C10H5Cl2NO2 (#2) by r²SCAN+rVV10 -> DOS effective mass md* of the conduction band 8.0 m₀, effective density of states for electrons at T = 300 K 5.7e+20 cm^-3, splitting between the lowest and second-lowest conduction bands 0.02 eV, hole effective mass mh* 8.4 m₀, mh* (DOS) 8.8 m₀, effective valence band density of states (300 K) 6.6e+20 cm^-3
CuTh2Si3 (#187) by r²SCAN -> first-neighbor distance r(Cu–Si) 2.39 angstrom, shortest Si–Si bond length 2.39 angstrom, first-neighbor distance r(Th–Si) 3.12 angstrom
Ga2Co21B6 (#225) by r²SCAN -> first-neighbor distance r(Co–B) 2.05 angstrom, shortest Co–Co bond length 2.34 angstrom, first-neighbor distance r(Co–Ga) 2.37 angstrom
CsNaAgBr3 (P21/m) by r²SCAN+rVV10 shifted to the HSE06 gap -> n(0) 1.77, high-frequency relative permittivity 3.13, optical constant n at 589 nm 1.81, birefringence Δn at long wavelengths 0.012, birefringence at a wavelength of 589 nm 0.016, reciprocal dispersive power 27
Hf4GeN2 (#63) by r²SCAN (remark: metallic, and in good metals electrons carry most of the heat) -> K/μ 1.98, longitudinal acoustic velocity 5.05 km s⁻¹, shear wave velocity 2.77 km s⁻¹, mean acoustic wave velocity 3.09 km s⁻¹, Debye temperature θD 374 K, minimum lattice thermal conductivity 0.97 W/(m·K)
CoTa4Te4 (Pbam) by r²SCAN+rVV10 -> Co 3d partial density of states at the Fermi level per eV per Co atom 0.59, Ta 5d partial density of states at the Fermi level per eV per Ta atom 0.56, Te 5s partial density of states at the Fermi level per eV per Te atom 0.004, Te 5p partial density of states at the Fermi level per eV per Te atom 0.14
CdRbCsGe (#38) by r²SCAN -> b-axis hole effective mass 0.91 m₀, mh* (∥ c) 2.2 m₀, a-axis hole mass mh,a 2.5 m₀
ErZn2 (Imma) by r²SCAN -> volume per atom 19.1 Å3/atom
Y3CaS4 (#139) by r²SCAN -> L* (CIELAB colour) 85, CIELAB a* -5, b* 70, CIELAB chroma 70
C15H11ClO (#2) by r²SCAN+rVV10 -> energy above the convex hull 209 meV atom⁻¹, cohesive energy of the solid 5.25 eV atom⁻¹, density ρ 1.46 g cm⁻³
Bi3Ca6P (#12) by r²SCAN+rVV10 -> bismuth 6s occupation number per atom 1.8, centroid of the occupied Bi 6s PDOS (E_VBM = 0) -9.54 eV, bismuth 6p occupation number per atom 4.9, centroid of the occupied Bi 6p PDOS (E_VBM = 0) -0.90 eV, phosphorus 3p occupation number per atom 5.0, centroid of the occupied P 3p PDOS (E_VBM = 0) -1.76 eV
AgFrCl2 (#63) by r²SCAN+rVV10 -> DOS effective mass md* of the conduction band 0.34 m₀, effective density of states for electrons at T = 300 K 5.1e+18 cm^-3, splitting between the lowest and second-lowest conduction bands 1.19 eV, hole effective mass mh* 1.5 m₀, mh* (DOS) 5.8 m₀, effective valence band density of states (300 K) 3.5e+20 cm^-3
Np3LaNa4Se8 (#166) by r²SCAN+rVV10 -> DOS effective mass md* of the conduction band 0.55 m₀, effective density of states for electrons at T = 300 K 1e+19 cm^-3, ΔE to next CB (same spin) 0.00 eV, energy separation to the opposite-spin conduction band minimum 0.44 eV, hole effective mass mh* 1.4 m₀, mh* (DOS) 2.2 m₀
SnCo3N (#227) by r²SCAN -> intraband plasma frequency 1.64 eV, RMS Fermi velocity 1.77 ×10⁵ m/s, electrical resistivity times electron MFP 43.0 ×10⁻¹⁶ Ω m²
LaSr2F7 (#160) by r²SCAN -> avg. Bader charge (Sr) 1.72 e, avg. Bader charge (La) 2.41 e, avg. Bader charge (F) -0.84 e
Ir6RuCr (#123) by r²SCAN -> volume per atom 13.9 Å3/atom